Calculated properties

Compound & System & Method & Remark & Stable charge with the Fermi level at the VBM of amorphous InGa3Zn2O8 [e] & Stable charge with the Fermi level at the CBM of amorphous InGa3Zn2O8 [e] \\
\hline
N-on-O substitutional defect near the amorphous Al$_2$O$_3$/amorphous InGa$_3$Zn$_2$O$_8$ heterointerface & at a depth of 0.2 Å in amorphous InGa$_3$Zn$_2$O$_8$ from interface 1 & HISS & one site in one model; shallow levels aren't counted; a nearby site is lower; a lower state of another sort isn't counted; includes a wider rearrangement of the stack; a more oxidized form may be more stable & 5 & -1 \\
In-on-Hf substitutional defect near the amorphous HfO$_2$/amorphous InGa$_3$Zn$_2$O$_8$ heterointerface & z = 1.5 Å into a-HfO$_2$ (z = 0 at interface 1), bonding neighbors: 5 O & HISS & one site in one model; shallow levels aren't counted & 0.00 & -1 \\